Computed values

* titanium iridium silicide (Ti<sub>3</sub>IrSi<sub>4</sub>) in Pm, -1% biaxial strain in the (001) plane: DFT (r2SCAN) longest Ir–X distance (X = first-shell neighbor) 2.639 Å, ε<sub>⊥</sub> (normal to the (001) plane) 1.268 %
* WRuIr2O8 in Cmmm, -0.5% biaxial strain in the (010) plane: DFT-PBE longest Ir–X distance (X = first-shell neighbor) 2.018 Å, ε<sub>⊥</sub> (normal to the (010) plane) 0.237 %
* ruthenium iridium niobium oxide (RuIr<sub>2</sub>NbO<sub>8</sub>) in Cmm2, +1% biaxial strain in the (001) plane: DFT-PBEsol longest Ir–X distance (X = first-shell neighbor) 2.072 Å, ε<sub>⊥</sub> (normal to the (001) plane) -0.998 %
* IrMn intermetallic in C2/m, -1.5% biaxial strain in the (001) plane: DFT-PBEsol longest Ir–X distance (X = first-shell neighbor) 2.643 Å, ε<sub>⊥</sub> (normal to the (001) plane) 0.568 %
* PtSn4-type IrSn<sub>4</sub>, +1.5% biaxial strain in the (001) plane: DFT (r2SCAN) longest Ir–X distance (X = first-shell neighbor) 2.783 Å, ε<sub>⊥</sub> (normal to the (001) plane) -1.057 %
* IrCu<sub>3</sub>Al<sub>8</sub> intermetallic in C222, +3% biaxial strain in the (010) plane: DFT (r2SCAN) longest Ir–X distance (X = first-shell neighbor) 2.612 Å, ε<sub>⊥</sub> (normal to the (010) plane) -2.701 %
* Ru<sub>3</sub>Ir intermetallic in Pmm2, +0.75% biaxial strain in the (010) plane: DFT (r2SCAN) longest Ir–X distance (X = first-shell neighbor) 2.739 Å, ε<sub>⊥</sub> (normal to the (010) plane) -0.402 %
* IrCo7 in P-6m2, +3% biaxial strain in the (0001) plane: DFT-PBEsol (remark: doubtful) longest Ir–X distance (X = first-shell neighbor) 2.606 Å
* Na4RuIrO6 in C2, +1.5% uniaxial strain along [100]: DFT-PBEsol longest Ir–X distance (X = first-shell neighbor) 2.057 Å, average strain perpendicular to the loading direction -0.430 %
* rhodium iridium oxide (RhIrO<sub>4</sub>) in Cmmm: DFT-PBEsol longest Ir–X distance (X = first-shell neighbor) 1.972 Å
* IrCoAl<sub>4</sub> intermetallic in Cmmm, -0.75% uniaxial strain along [100]: DFT-PBEsol longest Ir–X distance (X = first-shell neighbor) 2.689 Å, average strain perpendicular to the loading direction 0.186 %
* MoFeIr2B2 in Pmn21, +2% biaxial strain in the (010) plane: DFT-PBEsol longest Ir–X distance (X = first-shell neighbor) 2.237 Å, ε<sub>⊥</sub> (normal to the (010) plane) -2.598 %
* iridium copper fluoride (IrCuF<sub>8</sub>) in Imm2: DFT-PBEsol longest Ir–X distance (X = first-shell neighbor) 1.932 Å
* TaRuIrCo intermetallic in Pmmm: DFT (r2SCAN) longest Ir–X distance (X = first-shell neighbor) 2.708 Å
* iron iridium phosphide (FeIrP) in Amm2, -2% biaxial strain in the (001) plane: DFT-PBE longest Ir–X distance (X = first-shell neighbor) 3.134 Å, ε<sub>⊥</sub> (normal to the (001) plane) 2.695 %
* FeIrNi<sub>2</sub> intermetallic in Pmm2, at 6 GPa: DFT-PBE longest Ir–X distance (X = first-shell neighbor) 2.646 Å, relative volume variation -2.591 %
* W<sub>2</sub>IrAg intermetallic in Pmm2: DFT-PBE longest Ir–X distance (X = first-shell neighbor) 2.873 Å
* iridium molybdenum oxide (IrMoO<sub>5</sub>) in Amm2, +1.6% biaxial strain in the (001) plane: DFT-PBEsol longest Ir–X distance (X = first-shell neighbor) 2.045 Å, ε<sub>⊥</sub> (normal to the (001) plane) -0.634 %